Simulation summary

Compound & Space group & Functional & Remark & E_form [eV atom⁻¹] \\
\hline
Zn3Pt2La & P6/mmm & WC & doubtful: it includes the strain energy of another functional's geometry & -0.7 \\
K4Cu2AsSb & Amm2 & revTPSS & doubtful: it includes the strain energy of another functional's geometry & -0.3 \\
FeCd3Ge2O8 & Pmc21 & PBE+U & - & -1.8 \\
ordered Sn0.4375Ge0.4375Si0.125 & P3m1 & SOGGA & - & 0.1 \\
YGe2 & Cmcm & DFT (PBEsol) & - & -0.7 \\
In2ZnSnSe4 & I-42m & AM05 & - & -0.4 \\
Hf4SnSe6Te4 & P3m1 & rev-vdW-DF2 & - & -0.9 \\
AlK2H5 & P4/mmm & DFT-LDA & - & -0.4 \\
Pt2IrTi3Si3 & P3m1 & r2SCAN+rVV10 & doubtful: it includes the strain energy of another functional's geometry & -0.6 \\
MoMn2N & P-6m2 & RPA@PBEsol & doubtful: it includes the strain energy of another functional's geometry & -0.1 \\
AgPdAu2 & Fm-3m & r2SCAN-L & - & -0.1 \\
Ni2Pd2Hf3P4 & Pm & MACE-MPA-0 (machine-learned potential) & - & -1.0 \\
Pt2HfSe5Te & P3m1 & DFT (PBEsol) & doubtful: it includes the strain energy of another functional's geometry & -0.6 \\
C16H22Br6F2As2Sn & P-1 & HSE06+D3(BJ) & - & -0.3 \\
NaBrF & I4/mmm & SCAN & doubtful: it includes the strain energy of another functional's geometry & -1.9 \\
BeRbAs & P63/mmc & PET-OMAD-S (machine-learned potential) & - & -0.3 \\